First-principles data

Task: estimate the r²SCAN+rVV10 result for the (010) surface of Rb2SnO2 [P21/c].
Answer: surface formation energy 0.22 J/m^2

Q: What does r²SCAN+rVV10 give for the La3SbAs2 (0 0 1) surface [P4/nmm]?
A: The surface formation energy is 0.62 J/m^2.

Task: estimate the r²SCAN+rVV10 result for the FrPaO3 (1 0 0) surface [Pm-3m] (different surface termination) (remark: may be polar).
Answer: surface formation energy 1.27 J/m^2

Q: What does r²SCAN+rVV10 give for the LaIn3 (1 0 0) surface [Pm-3m]?
A: The surface formation energy is 0.98 J/m^2.